Computed values

m-ZrO₂, complex formed by a lanthanum-for-zirconium substitution and a titanium-for-zirconium substitution, charge 0, spin 1/2, about C1 symmetry, nucleus: O with 1 Ti at 1.89 Å, 1 Zr at 2.14 Å, 1 O at 2.16 Å and 1 La at 2.50 Å, 2.16 Å from the atom with the most spin by r2SCAN on HSE06 geometries (remark: a lower, rearranged state exists) → quadrupole coupling eQVzz/h of ¹⁷O -4.56 MHz, net spin on the atom (in its Voronoi cell) 0.324 electrons
alpha-Al₂O₃, complex formed by a chlorine-for-oxygen substitution and an yttrium-for-aluminum substitution, charge +2, spin 1/2, about C1 symmetry, nucleus: O with 4 Al at 1.87 to 2.01 Å, 2.47 Å from the atom with the most spin by PBEsol on HSE06 geometries (remark: the sign means little, as η is near 1) → quadrupole coupling eQVzz/h of ¹⁷O -0.83 MHz
wurtzite ZnO (space group P63mc), Te on O's site, charge +1, spin 1/2, about C1 symmetry, nucleus: O with 4 Zn at 1.94 to 1.99 Å, 3.25 Å from the atom with the most spin by r2SCAN on HSE06 geometries → quadrupole coupling eQVzz/h of ¹⁷O -1.65 MHz, net spin on the atom (in its Voronoi cell) 0.038 electrons
monoclinic HfO₂, complex formed by a scandium-for-hafnium substitution and a scandium-for-hafnium substitution, charge -1, spin 1/2, about C1 symmetry, nucleus: O with 2 Hf at 2.03 to 2.11 Å and 1 Sc at 2.06 Å, 2.81 Å from the atom with the most spin by r2SCAN on HSE06 geometries (remark: this charge is never the stable one) → quadrupole coupling eQVzz/h of ¹⁷O -1.08 MHz, net spin on the atom (in its Voronoi cell) 0.057 electrons
HfZrO4 (space group Pc), La on Hf's site next to La on Zr's site, polar orthorhombic phase, Hf and Zr in alternate (001) planes, charge -1, spin 1/2, about C1 symmetry, nucleus: O with 2 Hf at 2.14 to 2.21 Å, 1 O at 2.26 Å and 1 Zr at 2.26 Å, with the most spin by r2SCAN on HSE06 geometries (remark: this charge is never the stable one; the defect's images may have set the spin's place) → quadrupole coupling eQVzz/h of ¹⁷O -7.48 MHz, net spin on the atom (in its Voronoi cell) 0.512 electrons
HfSiO4 (space group I41/amd), F on O's site next to Ti on Hf's site, charge 0, spin 1/2, about Cs symmetry, nucleus: O with 1 Si at 1.62 Å, 1 Ti at 2.01 Å and 1 Hf at 2.21 Å, 2.01 Å from the atom with the most spin by r2SCAN on HSE06 geometries (remark: the sign means little, as η is near 1) → quadrupole coupling eQVzz/h of ¹⁷O -2.29 MHz
cubic Y₂O₃ (space group Ia3̄), zinc-for-yttrium substitution, charge 0, spin 1/2, on the Y site with 6 O at a mean 2.28 Å, about C1 symmetry, nucleus: O with 1 Zn at 2.21 Å and 3 Y at 2.26 to 2.35 Å, 3.08 Å from the atom with the most spin, mean of 2 alike by r2SCAN on HSE06 geometries (remark: a lower, rearranged state exists) → quadrupole coupling eQVzz/h of ¹⁷O -2.95 MHz, net spin on the atom (in its Voronoi cell) 0.039 electrons
B1 MgO, complex formed by a gallium-for-magnesium substitution and a gallium-for-magnesium substitution, charge +1, spin 1/2, about C2v symmetry, nucleus: O with 1 Ga at 2.03 Å and 5 Mg at 2.12 to 2.20 Å, 3.67 Å from the atom with the most spin, mean of 2 alike by r2SCAN on HSE06 geometries (remark: this charge is never the stable one) → quadrupole coupling eQVzz/h of ¹⁷O -2.51 MHz, net spin on the atom (in its Voronoi cell) 0.003 electrons
β-Ga₂O₃ (space group C2/m), complex formed by an iron-for-gallium substitution and a sulfur-for-oxygen substitution, charge 0, spin 5/2, on the O site with 3 Ga at a mean 1.91 Å and the Ga site with 6 O at a mean 2.00 Å, about C1 symmetry, nucleus: O with 3 Ga at 1.88 to 2.10 Å and 1 Fe at 2.10 Å, 2.1 Å from the atom with the most spin by r2SCAN on HSE06 geometries → quadrupole coupling eQVzz/h of ¹⁷O -2.66 MHz, net spin on the atom (in its Voronoi cell) 0.093 electrons